First-principles data

clean InSb(110) surface, reaction PH2C(CH3)3(g) → PHC(CH3)3* + H* (dissociative adsorption; PHC(CH3)3 goes to the In atom and H to the Sb atom) at two bonded surface atoms (bare In and bare Sb), cell cross-section 1.80 nm² parallel to the surface by r²SCAN+rVV10 => TS distance between the P and In atoms that become bonded 2.57 Å, TS distance between the H and Sb atoms that become bonded 1.87 Å, TS bond length of the P–H bond that is cleaved 1.95 Å, lower bound on the imaginary vibrational wavenumber of the transition state 618 cm⁻¹